rev-vdW-DF2 run on ordered SrSb2.5As0.5 (Cm) (remark: doubtful: it includes the strain energy of another functional's geometry) finished: formation enthalpy = -0.4 eV atom⁻¹
DFT (r2SCAN) run on SrLiZn (P4/nmm) finished: formation enthalpy = -0.1 eV atom⁻¹
PET-OMAD-S (machine-learned potential) run on WRh (Pmma) finished: formation enthalpy = -0.2 eV atom⁻¹
PET-OMat-S (machine-learned potential) run on Zn5HgS2Te4 (P3m1) finished: formation enthalpy = -0.4 eV atom⁻¹
MACE-MPA-0 (machine-learned potential) run on Sc2CrMn2Fe (C2/m) finished: formation enthalpy = -0.2 eV atom⁻¹
WC run on MgYAl4 (P-3m1) (remark: doubtful: it includes the strain energy of another functional's geometry) finished: formation enthalpy = -0.3 eV atom⁻¹
vdW-DF2 run on B5PAs2Sb2 (Imm2) (remark: doubtful: it includes the strain energy of another functional's geometry) finished: formation enthalpy = 0.2 eV atom⁻¹
DFT-LDA run on Pt2Co5NiGe4 (Fmm2) (remark: doubtful: it includes the strain energy of another functional's geometry) finished: formation enthalpy = -0.2 eV atom⁻¹
hybrid DFT (HSE06) run on TaW2Mo3 (P4/mmm) finished: formation enthalpy = -0.1 eV atom⁻¹
r2SCAN+D3(BJ) run on InGa2B2As5 (R3m) (remark: doubtful: it includes the strain energy of another functional's geometry) finished: formation enthalpy = 0.0 eV atom⁻¹
N12 run on GaGe2P (I-42d) finished: formation enthalpy = 0.0 eV atom⁻¹
MACE-MPA-0 (machine-learned potential) run on lead metatantalate (P4/mmm) finished: formation enthalpy = -2.7 eV atom⁻¹
r2SCAN+D3(BJ) run on Fr2KLaI6 (Fm-3m) finished: formation enthalpy = -2.0 eV atom⁻¹
MACE-MPA-0 (machine-learned potential) run on Hf2SiP3 (P-4m2) finished: formation enthalpy = -0.9 eV atom⁻¹
hybrid DFT (HSE06) run on Sc4Ir3 (R-3m) (remark: doubtful: it includes the strain energy of another functional's geometry) finished: formation enthalpy = -1.1 eV atom⁻¹
PET-OMat-S (machine-learned potential) run on CaRu2SiP (I4mm) finished: formation enthalpy = -0.8 eV atom⁻¹
DFT (PBEsol) run on SrCuLaSe3 (P2_1/m) finished: formation enthalpy = -1.6 eV atom⁻¹
PET-OMat-S (machine-learned potential) run on Ta3MoAu2 (Amm2) finished: formation enthalpy = -0.1 eV atom⁻¹
DFT (r2SCAN) run on CsGaSe2 (C2) finished: formation enthalpy = -1.1 eV atom⁻¹
optB88-vdW run on Ba3TiSn2O9 (P-3m1) (remark: doubtful: it includes the strain energy of another functional's geometry) finished: formation enthalpy = -2.8 eV atom⁻¹
DFT-LDA run on LaLuNb2O8 (Cm) finished: formation enthalpy = -3.4 eV atom⁻¹
DFT (r2SCAN) run on ordered Mg0.75Cd0.25Se (P-43m) finished: formation enthalpy = -1.3 eV atom⁻¹
DFT-LDA run on Ba3Lu2Se6 (I4/mmm) finished: formation enthalpy = -1.9 eV atom⁻¹
DFT (r2SCAN) run on Zn2CdO3 (Cmc2_1) finished: formation enthalpy = -1.5 eV atom⁻¹